Simulation summary

HfS$_4$V [I-4, tetragonal], in the ferromagnetic phase
functional: WC
remark: doubtful: it includes the strain energy of another functional's geometry
formation energy: -0.85 eV per atom

Na4GaI5 [C2/m]
functional: r2SCAN
formation energy: -1.36 eV per atom

Au$_2$BaBr$_2$S$_2$Sr [P4mm, tetragonal]
functional: r2SCAN
formation energy: -1.34 eV per atom

AgAlIn$_2$La [I-4m2, tetragonal]
functional: r2SCAN
formation energy: -0.42 eV per atom

BeHg$_2$Te$_4$Zn [R3m, rhombohedral]
functional: MACE-MPA-0 (machine-learned potential)
formation energy: -0.24 eV per atom

MgSbSe$_3$ [R-3, rhombohedral]
functional: TM
remark: doubtful: it includes the strain energy of another functional's geometry
formation energy: -0.53 eV per atom

Au$_4$HfScSi$_2$ [Amm2, orthorhombic]
functional: r2SCAN+rVV10
formation energy: -0.50 eV per atom

As$_2$CS$_3$Y$_6$ [C2/m, monoclinic]
functional: PBEsol
formation energy: -1.70 eV per atom